Calculated properties

formula  symmetry  system  functional  remark  result
amorphous InGaZnO_x (In/Ga/Zn molar ratio 1/2/1)  -  In atom (bonded to 4 O at 1.98 to 2.14 Å), pristine, quenched model 2  r2SCAN meta-GGA  such values missed their lab check, which had only other elements; a learned potential made the glass  quadrupole coupling C_Q of ¹¹⁵In -345 MHz; field-gradient asymmetry η 0.50
a 4-atom Rh cluster on α-cristobalite SiO2(101) with 4.9 single silanols per nm²  -  unreacted with the surface  GGA-PBEsol  the same calculation in r2SCAN+rVV10 missed its lab check; may include a change of the surface itself; rests on an intact structure that is metastable against reacting with the surface  energy of the heaped or upright form less the flat-lying form -0.61 eV
Ta(110) with one Ta atom 2.2 Å below the surface replaced by Mn  -  -  RPBE on rescaled rev-vdW-DF2 geometries  the same calculation in rev-vdW-DF2 missed its lab check on pure metals; a lower magnetic state may have been missed; reference state: a lower magnetic state may have been missed  segregation energy (from the like site 4.6 Å deep, negative if this site is favored) 0.08 eV
Ca5Au4  P2_1/c  geometry optimized at the r²SCAN level, axis convention c < a < b  r²SCAN + Boltzmann transport with a constant mean free path  this method missed its lab check; the bands' parts of the mean Hall coefficient nearly cancel, so unequal scattering could change even its sign  apparent carrier density from the size of the mean Hall coefficient at 295 K 2.80 ×10²² cm⁻³; Hall mobility at 295 K per nm of mean free path 0.863 cm²/(V s)
amorphous Al2O3 on bixbyite In2O3(001)  -  In atom (bonded to 6 O at 2.15 to 2.33 Å; 1.0 Å into the bixbyite In2O3 from the interface) in a stack  r²SCAN ΔSCF on HSE06 geometries  atoms' shifts narrowly missed their lab check; one small model of the interface  core-level In 3d binding-energy shift (relative to the mean line inside the bixbyite In2O3) 0.41 eV
pair of neutral Ag and Lu atoms in vacuum  -  ΔE = E_pair − ΣE_atom, lowest electronic state identified  scalar-relativistic Hartree-Fock  not checked against measurements  interaction energy (0.4 Å apart) 7527.7 eV; interaction energy (0.45 Å apart) 5214.7 eV; interaction energy (0.5 Å apart) 3658.0 eV; interaction energy (0.6 Å apart) 1947.1 eV; interaction energy (0.7 Å apart) 1107.3 eV; interaction energy (0.8 Å apart) 645.5 eV
wurtzite AlN  -  gold-for-aluminum substitution, most stable configuration of each charge state  HSE06 hybrid DFT  not checked against measurements  relaxation volume (charge 0) 9.1 Å³; slope of the formation energy with tensile biaxial strain in the (001) plane (charge 0) -193 meV/%; slope of the formation energy with tensile strain under uniaxial stress along [100] (charge 0, minimum over orientations) -116 meV/%; slope of the formation energy with tensile strain under uniaxial stress along [100] (charge 0, maximum over orientations) -44 meV/%
H2S adsorbed on bare In0.5Ga0.5As(110)  -  coverage 0.69 per nm², intact  RPA+rSE@PBEsol//r²SCAN+rVV10  this method missed its lab check; the alloy is an ordered stand-in  adsorption energy (negative if bound) -0.72 eV
CH3CH2CH2C(ads) → CH3CH2CHC(ads) + H(ads) on Al3Sc(111) with mixed Al/Sc termination  -  -  optB88-vdW//rev-vdW-DF2  the same calculation in rev-vdW-DF2 missed its lab check  activation barrier from the adsorbed reactant 0.57 eV
an O vacancy near the interface of monoclinic HfO2(001) on amorphous SiO2  -  0.6 Å into the amorphous SiO2 from interface 1, at a site bonded to 1 Hf + 1 Si  HSE06 hybrid DFT  one site in one model; this method missed its lab check  isotropic Hf-177 hyperfine coupling of the atom with the most spin (charge state -1) -43.5 MHz
reaction Al(Cp)* → Al* + (Cp)* on Al-terminated Al3Ti(110)  -  -  harmonic transition-state theory on rev-vdW-DF2  this method missed its lab check on barriers  log10 of the forward rate constant in s⁻¹ (200 °C) 4.6; log10 of the forward rate constant in s⁻¹ (300 °C) 6.0; log10 of the forward rate constant in s⁻¹ (400 °C) 7.0; log10 of the backward rate constant in s⁻¹ (300 °C, per site at unit coverages) 9.3; log10 of the reaction probability per collision from the gas (300 °C) 0.0
amorphous WO3 with 4.1 OH per nm² (a model of tungsten's native oxide)  -  reaction Hf(NO3)4 → Hf(NO3)3* + NO3*, 1.46 nm² cell, gas at 10 Pa  transition-state theory on HSE06-D3(BJ)//r²SCAN+rVV10  r2SCAN+rVV10 missed its lab check on sticking probabilities; one patch of a glass that a learned potential made; the product can fall back, so it assumes a further step that takes 1 s; the saddle covers only part of the step; with estimated vibrations  log10 of the net rate per site in s⁻¹, ignoring competing reactions (150 °C) -4.2; log10 of the net rate per site in s⁻¹, ignoring competing reactions (250 °C) -5.7; log10 of the net rate per site in s⁻¹, ignoring competing reactions (350 °C) -7.1; log10 of the net rate per site in s⁻¹, ignoring competing reactions (450 °C) -8.1